DFT results

formula  space group  system  theory  remark  DOS near EF (about ±0.4 eV) [states/eV per atom]
SrPdAg₄  P6̄m2  Zn(Pd), on 1 of 6 sublattice sites  r2SCAN meta-GGA  doubtful  0.339
TaTi₃C₄  Pm3̄m  B(C) (next to 2 Ta and 4 Ti), on 1 of 16 sublattice sites  DFT (PBEsol)  -  0.246